When the N_O–Zr_Ga complex in β-Ga₂O₃ (charge 0, on the O site with 4 Ga at 1.87 to 2.07 Å and the Ga site with 6 O at 1.94 to 2.07 Å) is calculated with DFT-r2SCAN (remark: such values missed their lab check, which had only other elements), the initial-state Ga 2p core-level shift ΔEB with respect to the perfect crystal for the atom at 2.3 Å from the defect centre is -0.15 eV, the initial-state Ga 2p core-level shift ΔEB with respect to the perfect crystal for the atom at 2.4 Å from the defect centre is -0.17 eV and the initial-state Ga 2p core-level shift ΔEB with respect to the perfect crystal for the atom at 2.6 Å from the defect centre is -0.38 eV.